First-principles data

With HSE06 on r2SCAN geometries, we obtain for a Zn atom (bonded to 4 O; 2.77 Å from the defect) at interstitial H (charge +1; as a hydroxyl; nearest metals Ga at 2.4 Å, Zn at 2.5 Å, Zn at 2.6 Å, Zn at 2.8 Å and Ga at 2.9 Å) in amorphous Ga-Zn-O with Ga:Zn = 1:2 (remark: such values missed their lab check; a learned potential made the glass; includes a lasting rearrangement of the glass) a quadrupole coupling C_Q of ⁶⁷Zn of 28.3 MHz.
With ωB97M-V/C-PCM//B3LYP-D4, we obtain for Ga–As bond cleavage in GaCl₂(H₂O)-AsH₂ (a cluster model of GaAs) by OH⁻ in aqueous solution (3 further explicit waters, etchant at 1 mol/L, hydrolysis) (remark: this method missed its lab check; the change with temperature is unreliable; the metal has fewer neighbors than in many solids, so may react far more easily than its film; the metal may hold too few waters; ωB97M-V's barriers on metals are below measured ones) a log10 of the Eyring rate per bond in s⁻¹ (80 °C, 1 mol/L of etchant) of -1.5.
With DFT-r2SCAN, we obtain for an O atom (bonded to 3 Ga; 2.73 Å from the defect) at an O vacancy holding one H (charge +1; as H on metal; the missing O was bonded to 3 Ga; nearest metals Ga at 1.6 Å, Ga at 2.8 Å, Ga at 3.0 Å, Ga at 3.1 Å and Ga at 3.3 Å) in amorphous Ga2O3 (remark: such values missed their lab check; a learned potential made the glass) a quadrupole coupling C_Q of ¹⁷O of 5.05 MHz and a field-gradient asymmetry η of 0.54.
With DD-PBE0 on HSE06 geometries, we obtain for a Ga dopant on a Mg site adjacent to a Ti dopant on a Mg site in rock-salt magnesium oxide (charge 0, spin 1/2, about C2v symmetry, nucleus: O with 5 Mg at 2.01 to 2.16 Å and 1 Ga at 2.24 Å, 3.5 Å from the atom with the most spin, mean of 2 alike) (remark: this charge is never the stable one) an isotropic ¹⁷O hyperfine coupling a of 16.9 MHz, an axial ¹⁷O hyperfine coupling b (A∥ = a + 2b) of 1.78 MHz, a quadrupole coupling eQVzz/h of ¹⁷O of 0.68 MHz and a net spin on the atom (in its Voronoi cell) of -0.009 electrons.
Calculations on the aqueous conversion of [Ce(C10H12N2O8)(OH)]²⁻ (roughly pentagonal bipyramidal, doublet, ligand bound by 2 amine N and 4 carboxyl O) to [Ce(C10H12N2O8)(OH)(H2O)]²⁻ (dodecahedral, doublet, ligand bound by 2 amine N and 4 carboxyl O) (balanced by liquid water; ligand, in any protonation state: ethylenediaminetetraacetate) with PBE0-D3(BJ)/SMD//B3LYP-D4 with no outer waters (remark: not checked against measurements) yield a standard Gibbs energy change at 25 °C of 13.4 kJ/mol.
Calculations on AlN(0001) with a 3:4 F:top-layer Al ratio, after substitution of 1.0 N nm⁻² by 3 F apiece (1.00 nm² cell) with r2SCAN+rVV10 (remark: a rebuilt layer, which a real surface needn't reach; the polar slab has an unscreened field) yield a number of broken back bonds in the cell of 2.
With DFT-r2SCAN, we obtain for a free-standing 0.57 nm diameter [010] nanowire of Ni2Si [Pnma] (9 atoms per repeat, as Ni6Si3) (remark: magnetic here, unlike the bulk, perhaps spuriously; functionals differ widely on its moments; another spin state competes) a largest atomic magnetic moment of 0.43 μB, a lowest atomic magnetic moment (negative if opposed to the largest) of -0.02 μB and a net sum of the atomic magnetic moments (per 9-atom cell) of 1.19 μB.
Calculations on an isolated Hf adatom on NH-terminated TiN(111) (1 ML NH on the sites of the next N layer) with r2SCAN+rVV10 (remark: this method missed its lab check on metal adatoms; the adatom is metastable, as it's lower once it enters or rearranges the surface; it has partly or wholly broken a bond of the surface; an idealized termination) yield an adsorption energy from the free atom (negative if bound) of -7.494 eV.